Computed values

Task: estimate the r²SCAN+rVV10 result for amorphous Zr55Ta21Al17Lu7 oxide (remark: a learned potential made the glass; this method failed its lab check; its conductivities tend to be low).
Answer: Allen-Feldman thermal conductivity at 300 K 0.916 W/(m K) and thermal diffusivity at 300 K 0.374 mm²/s